formula, case, method, remark, result
vacuum-separated Hf0.5Zr0.5O2 (001) slab containing 6 cation planes and constructed from the non-centrosymmetric orthorhombic structure (space group Pca2_1), "polar axis c, Hf and Zr in alternate planes, in-plane lattice relaxed, with areas as cut, with 1 × (OH⁻ added on the positive face and H⁺ added on the negative face) per 26 Å² cell", one-shot HSE06 on r²SCAN+rVV10 orbitals and geometries, this method missed its lab check; sensitive to the arrangement of H; the k-mesh can miss a band edge, ionization energy from the bulk VBM at the positive polar surface 7.56 eV; ionization energy (IE) from the bulk VBM at the face with negative polarization charge 7.37 eV
"polar o-HfO2 (110) (bulk Pmn2_1, free-standing slab, 5 cation layers)", "indexed on a 3.4 × 5.1 × 3.8 Å cell, with 2 × (O replaced by NH) on each face per 47 Å² cell", one-shot HSE06 on r²SCAN+rVV10 orbitals and geometries, this method missed its lab check; sensitive to the arrangement of H; the k-mesh can miss a band edge, ionisation energy from the bulk band edge (mean of both faces) 6.98 eV
vacuum-separated ZrO2 (100) slab containing 3 cation planes and constructed from the non-centrosymmetric orthorhombic structure (space group Pca2_1), "polar axis c, bare", HSE06 on r²SCAN+rVV10 geometries, "not checked against measurements; the film left that phase as it relaxed, and what it became depends on the search; the k-mesh can miss a band edge", ionization energy averaged over both surfaces 8.36 eV; electron affinity averaged over both surfaces 3.25 eV; calculated electronic band gap (counting any surface states) 5.1 eV